We ran scalar-relativistic PBE0 on a neutral Nb atom interacting with a neutral Ag atom in vacuum (lowest electronic state found, relative to the separate atoms) (remark: not checked against measurements) and found that its E$_{int}$ at R = 2.2 Å is -0.156 eV and its E$_{int}$ at R = 2.4 Å is -1.011 eV.

When the (41-51) twin boundary in WC-type WC is calculated with r2SCAN (remark: not checked against measurements), the ideal work of separation referenced to relaxed pristine surfaces is 4.45 J m⁻² and the work of separation of the perfect crystal along the grain boundary planes is 8.34 J m⁻².

When the aqueous [AlF$_4$(H$_2$O)$_2$]⁻ ion (octahedral, singlet) is calculated with ωB97M-V/SMD//B3LYP-D4 with no outer waters, the E(HOMO) is -11.552 eV, the LUMO energy (may be a diffuse state) is 0.632 eV, the implicit-solvent free energy of solvation is -395.3 kJ mol⁻¹ and the dipole moment about the center of mass is 14.15 D.

We ran r2SCAN on a Zn atom (bonded to 4 O; to 5 O without the defect; 2.81 Å from the defect) at interstitial H (charge -1; as H on metal; nearest metals In at 1.9 Å, In at 2.0 Å, Zn at 2.8 Å, In at 2.9 Å and Ga at 3.2 Å) in amorphous indium gallium zinc oxide with an atomic ratio of In:Ga:Zn = 1:4:1 (remark: not checked against measurements; a learned potential made the glass; usually not the lowest form at this charge; without the cell's charged background, about 0.2 eV higher per unit of positive charge; with the core hole its sign may differ) and found that its Zn 1s XPS binding energy shift (initial-state approximation) referenced to the mean of all Zn sites in the defect-free film is 0.41 eV and its change in the atom's initial-state Zn 1s binding energy on introducing the defect is 0.33 eV.